DFT results

Formula & Functional & Remark & Te_Rh–V_Rh pair migration barrier [eV] \\
\hline
Te diffusion in bulk fcc Rh & RPBE & the same calculation in r2SCAN missed its lab check & 1.75 \\